| crystal | method | remark | reaction enthalpy at 298 K [eV] |
|---|---|---|---|
| reaction Mo(C6H6)2(g) + 3 (CH3)2NNH2(g) → Mo(s) + 3 CH3NCH2(g) + 9/2 C2H4(g) + 3 HCN(g) | ωB97M-V with measured sublimation enthalpies | this method missed its lab check | 3.13 |